Simulation summary

Na3BiSb2Te6 [C2/m] by DFT-LDA (remark: doubtful: it includes the strain energy of another functional's geometry) -> excess enthalpy over a mechanical mixture of R3̄m NaBiTe₂ and R3̄m NaSbTe₂ 0.743 meV atom⁻¹